Simulation summary

At the r2SCAN+D3(BJ) level, an iron-on-tungsten substitution (Fe_W) (next to 6 S) in WSSe [P-6m2] (1 of 8 replaced) shows a substitution energy of 2.99 eV.